Computed values

reaction RuO(PhEt)* → Ru(PhEt)* + O* on Ru(0001), PhEt: ethylbenzene
functional: rev-vdW-DF2
breaking Ru-O bond distance at the TS: 2.47 Å
transition-state imaginary-mode wavenumber with immobile slab atoms, sign dropped: 91 cm⁻¹
total net Bader charge of the adsorbed species in the TS geometry: -0.45 e
ΔE_ZPE‡ for the forward reaction: -0.04 eV

(2×1)-reconstructed Si(100) surface with one Si–OH and one Si–H per dimer, all Si–OH on the same side of the row, C atom (in C2H4O2; bonded to 2 O and C, and to Si of the surface) of reacted acetic acid (inserted into a surface Si-Si bond), coverage 0.85 per nm²
functional: r2SCAN ΔSCF on r2SCAN+rVV10 geometries
remark: other products may be lower
BE(C 1s) relative to E_vac of the surface prior to adsorption (single-line experimental calibration): 291.72 eV

dried amorphous SiO₂ surface exposing strained Si sites (free OH density 1.4 nm⁻²), reaction RuO4 → RuO4* (with its Ru=O added across a bond of the surface's Si, which opens), 1.45 nm² cell
functional: HSE06-D3(BJ)//r2SCAN+rVV10
remark: not checked against measurements; its electronic state is in doubt; one patch of a glass that a learned potential made; the slab has a lower form
ΔE, separated reactants → adsorbed products: -0.92 eV

non-crystalline In–Ga–Zn oxide with [In]:[Ga]:[Zn] = 1:3:6, In atom (neighbours O at 2.03, 2.18, 2.18, 2.22 and 2.38 Å; nearest metal Zn at 2.97 Å; 2.14 Å from the defect) at an O vacancy (charge +1; the missing O was bonded to 1 In, 1 Ga and 1 Zn; nearest metals Ga at 2.1 Å, In at 2.1 Å, Zn at 2.5 Å, Zn at 3.2 Å and Ga at 3.4 Å)
functional: HSE06 on r2SCAN geometries
remark: not checked against measurements; a learned potential made the glass; this method's Ga and In couplings were 30 to 70% too small in two measured radicals; the isotropic part lacks core polarization; this form is never the stable one in HSE06
isotropic hyperfine constant A_iso of ¹¹⁵In: 557 MHz
smallest-magnitude principal value of the ¹¹⁵In hyperfine tensor: 541 MHz
principal ¹¹⁵In hyperfine coupling constant of intermediate magnitude: 542 MHz
¹¹⁵In hyperfine coupling tensor principal component (largest in magnitude): 589 MHz

an O vacancy in a stack of monoclinic HfO2(001) between TiN(111) electrodes, 0.9 Å from the electrode's outer plane at interface 2, at a site bonded to 1 Hf + 3 Ti, 6.3×10¹³ per cm²
functional: HSE06 hybrid DFT
remark: one site in one model
Bader electron transfer from the defect to the electrode: 0.86

all-amorphous HfO₂-on-Al₂O₃ stack, Hf atom (bonded to 5 O at 2.03 to 2.31 Å; 2.1 Å from the defect's centre; 2.8 Å into the amorphous HfO2 from the interface) at an O vacancy (charge -1; spin moment 1 μB; 1.7 Å into the amorphous HfO2 from the interface) in a stack
functional: HSE06 ΔSCF
remark: atoms' shifts narrowly missed their lab check; one small model of the interface; the mean of any spin-split line; includes a wider rearrangement of the stack; the frozen core made Hf's shifts 21% too large in test molecules
ΔBE (Hf 4f, same atom, with defect minus without): -1.64 eV

two-step (AB) thermal ALD of Mo on single-crystal Mo(110), A = MoF₅, B = H₂, doses: 10 Pa for 2 s then 100 Pa for 10 s, with 5 s purges
functional: a mean-field microkinetic model on optB88-vdW//rev-vdW-DF2 (worse than guessing on published processes)
remark: this model missed its lab check; near this end, growth that counts as self-limited may still rise with the dose; near this end, a gap in growth may be false, as a full layer can jam in the model
minimum temperature of the ALD window, scanned from 50 to 400 °C: 275 °C

gas-phase electron–TiCl(NH₃) collision process yielding the Ti(NH₃)⁺ fragment ion, a neutral Cl atom and 2 free electrons
functional: PBE0-D3(BJ)//ωB97X-D3(BJ)
remark: not checked against measurements; a ground state's spin is unsure
thermodynamic threshold (T = 0 K): 10.12 eV

rutile-type TiO₂–GeO₂ superlattice with (101) interfaces, 1 and 1 cation planes in turn, stress-free, space group P21/c, the ideal rutile cell's axes, single domain at 0 K and fixed strain
functional: DFT-LDA
remark: the same calculation in r2SCAN+rVV10 missed its lab check; undoped rutile TiO2 comes out much too soft
avg. static dielectric constant κ: 155
total (electronic + ionic) out-of-plane dielectric constant: 48.0
static dielectric tensor component εaa: 196
b-axis static dielectric constant: 219
c-axis static dielectric constant: 49.2

non-crystalline In–Ga–Zn oxide with [In]:[Ga]:[Zn] = 1:3:2, Ga atom (with a share of the trapped electrons; neighbours O at 1.83, 1.88 and 1.89 Å; nearest metal In at 2.57 Å; 2.67 Å from the defect) at an O vacancy holding one H (charge -1; as H on metal; the missing O was bonded to 2 Ga and 1 Zn; nearest metals Zn at 1.9 Å, Ga at 2.0 Å, Ga at 2.7 Å, Ga at 3.2 Å and In at 3.4 Å)
functional: HSE06 ΔSCF on r2SCAN geometries
remark: not checked against measurements; a learned potential made the glass; metals trap two of the electrons, and in HSE06 such forms are almost never as stable as charge +1; without the cell's charged background, about 0.2 eV higher per unit of positive charge
Ga 2p core-level binding energy shift relative to the Ga average in the defect-free film: -0.80 eV

gas-phase ion-pair formation e⁻ + Sc(OMe)3 → Sc(OMe)2⁺ + OCH3⁻ + e⁻
functional: r2SCAN-D4//ωB97X-D3(BJ)
remark: not checked against measurements
thermodynamic threshold (T = 0 K): 8.89 eV

the gas-phase oxidative addition PtCl2(CO)2 + HI → PtHCl2I(CO)2
functional: CCSD(T)//ωB97X-D3(BJ)
remark: the same calculation in ωB97M-V missed its lab check on activation energies; its basis overbinds saddles with such heavy atoms, so the barrier is probably too low
ΔH‡(298 K) relative to separated reactants on the singlet surface: 106.2 kJ/mol

aqueous half-reaction [Ru(NH3)5(H2O)]³⁺ + e⁻ ⇌ [Ru(NH3)5(H2O)]²⁺
functional: PBE0-D3(BJ)/SMD//B3LYP-D4 with no outer waters and a literature proton hydration energy
remark: the same calculation in ωB97M-V/SMD missed its lab check; the method's mean absolute error on like measurements is 0.38 V
standard half-cell reduction potential versus SHE: 0.15 V

amorphous InGaZnO₄ (a-InGaZnO₄), Zn atom (bonded to 5 O at 1.97 to 2.20 Å), defect-free, quenched sample 3
functional: LAK on r2SCAN geometries
remark: such values missed their lab check; a learned potential made the glass; the sign means little, as η is near 1
⁶⁷Zn quadrupolar coupling constant C_Q: 10.9 MHz

Pd (palladium) (space group Fm3̄m), glide on (111) with slip vector 1/6[112̄], under 3% compressive strain along the plane's normal, counting the work against that constant stress
functional: LDA on r2SCAN geometries
remark: not checked against measurements
unstable stacking fault energy γ_usf with relaxation only normal to the slip plane: 350 mJ/m²
generalized stacking fault energy (GSFE) at the end of the slip path, relaxed only normal to the fault plane: 222 mJ/m²

LuNi4P2 (space group P42/mnm), r2SCAN structure
functional: PBEsol + Boltzmann transport with a constant relaxation time
remark: the same calculation in r2SCAN missed its lab check on Hall coefficients for a constant mean free path
initial slope dρ_H/dB of the ordinary Hall resistivity for B ∥ a at 295 K (negative if electron-like): 4.07 ×10⁻¹⁰ m³/C
low-field ordinary Hall coefficient RH at 295 K for B ∥ c: 8.59 ×10⁻¹⁰ m³/C
orientationally averaged weak-field ordinary Hall coefficient at 295 K: 5.58 ×10⁻¹⁰ m³/C